Compound & Symmetry & Theory & Net moment [μB per atom] \\
\hline
Ga$_{4}$GeSb$_{2}$Te & #121 & HSE06+D3 & 0.00 \\
Y3Ge7 & Cmmm & DFT-r2SCAN & 0.00 \\
Ti8In4BN3 & P-3m1 & DFT-r2SCAN & 0.00 \\
AcPd2Tl & Pmma & DFT-r2SCAN & 0.00 \\
NiPbF$_{6}$ & #148 & DFT-r2SCAN & 0.00 \\
GaTe & #160 & vdW-DF3-opt2 & 0.00 \\
NbTlB$_{2}$O$_{6}$ & #33 & DFT-r2SCAN & 0.00 \\
Ag$_{11}$La$_{3}$ & #71 & r²SCAN+rVV10 & 0.00 \\
Ni7PtSi8 & P-1 & DFT-r2SCAN & 0.00 \\
InHf & #123 & r²SCAN+rVV10 & 0.00 \\
Sr4V4O11 & C2/m & DFT-r2SCAN & 0.00 \\
ScAlCO & P63mc & rev-vdW-DF2 & 0.00 \\
SrBa$_{3}$O$_{4}$ & #221 & r²SCANh & 0.00 \\
Ca2AgGa3 & Cm & DFT-r2SCAN & 0.00 \\
Sc6Ni2Si & Immm & DFT-r2SCAN & 0.00 \\
double perovskite Cs2NaMoCl6 & Fm-3m & DFT-HSE06 & 0.00 \\